vdW-DF run on MnZnCd2In3 in C2/m, #12 finished: spin polarisation near the Fermi level = -13.83 %, largest spin moment on one atom = 3.745 μB